Simulation summary

At the r²SCAN level, the F-decorated V_O near the interface between the (100) face of orthorhombic Hf$_{0.5}$Zr$_{0.5}$O$_{2}$ and amorphous SiO$_{2}$ (depth into orthorhombic Hf$_{0.5}$Zr$_{0.5}$O$_{2}$ from interface 1: 5.9 Å) (remark: one site in one model; not checked against measurements) shows a binding energy (positive if bound) relative to interstitial F 3.5 Å into the orthorhombic Hf0.5Zr0.5O2 (Fermi level at the VBM of orthorhombic Hf0.5Zr0.5O2) of 3.74 eV, a binding energy (positive if bound) relative to interstitial F 3.5 Å into the orthorhombic Hf0.5Zr0.5O2 (Fermi level at mid-gap of orthorhombic Hf0.5Zr0.5O2) of 3.74 eV and a binding energy (positive if bound) relative to interstitial F 3.5 Å into the orthorhombic Hf0.5Zr0.5O2 (Fermi level at the CBM of orthorhombic Hf0.5Zr0.5O2) of 0.74 eV.